When Zr3Ti3CoS2 in P-62m, No. 189 is calculated with DFT-HSE06, the elastic constant C33 is 260.9 GPa, the elastic constant C44 is 112.8 GPa, the highest zone-centre vibration of the computed cell is 304.7 cm⁻¹, the Poisson's ratio (Hill average) is 0.254, the longitudinal speed of sound in a polycrystal is 6.637 km/s and the transverse speed of sound in a polycrystal is 3.814 km/s.
When the (11-20) surface of ScCuOS in R-3m (5.4 Å film) is calculated with HISS, the ionization energy is 5.2 eV.
We ran DD-r2SCANH+SOC on a selenium dopant on an oxygen site in lithium niobite (LiNbO2) (Se doping level: 6.25%) and found that its calculated widest gap near the Fermi level is 2.156 eV and its calculated gap between filled and empty levels is 2.156 eV.
Measurements on bulk InSe (phase not stated) find a band gap of 1.25 eV. When the (001) surface of rock-salt InSe in Fm-3m (11.6 Å film) is calculated with vdW-DF-cx, the calculated band gap is 0.0 eV.
We ran DFT-r2SCAN on MgAc2O4(100) in I4/mmm, No. 139 (t_film = 3.9 Å) and found that its ionization energy is 4.2 eV.
We ran r2SCAN+SOC on SrCa2Pd2(100) in P4/mbm, No. 127 (t_film = 7.9 Å) (remark: doubtful) and found that its density of states within about 0.2 eV of the Fermi level is 0.388 states/eV per atom.
We ran DFT-PBEsol on Si10C9Br in P3m1, No. 156 (intermediate pair configuration) (remark: doubtful: the reference from which the result counts may be unsound) and found that its interaction energy of the pair (negative for attraction) is -0.458 eV.
We ran DFT (LDA) on a neutral Al-on-Ag antisite in CaYAgAl in F-43m (32-atom cell, from the pure elements) (remark: doubtful: it includes the strain energy of another functional's geometry) and found that its defect formation energy is -0.2 eV.
When Mg12S10TeSe in C2, No. 5 is calculated with PET-OMAD-S (machine-learned potential), the transverse speed of sound in a polycrystal is 2.572 km/s and the elastic Debye temperature is 300.7 K.
We ran BEEF-vdW on AgSnSi2Te4 in P2/m, No. 10 and found that its density of states within about 0.4 eV of the Fermi level is 0.344 states/eV per atom.
When a gold dopant on a titanium site in TiS2 in I41/amd, No. 141 (1-in-8 replacement) is calculated with DFT (LDA) (remark: doubtful: it includes the strain energy of another functional's geometry), the substitution energy is 5.4 eV.
When Ca4SiGeO8 in Cmmm is calculated with rigid-ion Morse (force field), the volume is 11 Å³/atom.
We ran BEEF-vdW on a thin film exposing the (100) face of SrPt2ZnGe (about 9 Å thick, orientation given in the ordered crystal's axes, with nickel in place of the outermost platinum) and found that its work function is 3.7 eV.
We ran PET-OMat-S (machine-learned potential) on K2MnH6 in Fm-3m and found that its bulk modulus is 15 GPa.
We ran vdW-DF3-opt2 on Y6AsSe5 in C2/m and found that its density of states within about 0.4 eV of the Fermi level is 0.464 states/eV per atom.
We ran TPSS on Cr2B in I4/mcm and found that its density of states within about 0.4 eV of the Fermi level is 0.818 states/eV per atom.
We ran DD-PBE0 on a manganese dopant on a lead site in B1 PbTe (1-in-16 replacement) and found that its net spin moment of the cell is 5 μB and its largest spin moment on one atom is 4.351 μB.
When ZrAg2(100) in I4/mmm, No. 139 (t_film = 5.3 Å) is calculated with DFT-PBEsol (remark: doubtful), the density of states within about 0.2 eV of the Fermi level is 0.898 states/eV per atom.
When MnCo5Ni4 in Pmmm is calculated with DFT-r2SCAN (remark: doubtful), the volume is 11 Å³/atom.
We ran HSE12s on the (001) surface of BaNCOI in Pnma (11.8 Å film) and found that its electron affinity is 1.5 eV.
We ran AM05 on a silver dopant on a magnesium site in BaCaMg in I4mm, No. 107 (1-in-9 replacement) and found that its density of states within about 0.4 eV of the Fermi level is 1.100 states/eV per atom.
We ran DFT-r2SCAN on Sr2IrZn(11-20) in R3m, No. 160 (t_film = 15.1 Å) and found that its density of states within about 0.2 eV of the Fermi level is 0.644 states/eV per atom.
We ran DFT-HSE06 on Pt2NiCu3(001) in I41/amd, No. 141 (t_film = 22.0 Å) (remark: doubtful: it includes the strain energy of another functional's geometry) and found that its surface energy is 1.7 J/m2.
When the (100) surface of Sc2InN3 in P4/nmm (9.6 Å film) is calculated with vdW-DF2 (remark: doubtful: it includes the strain energy of another functional's geometry), the surface energy is 2.0 J/m2.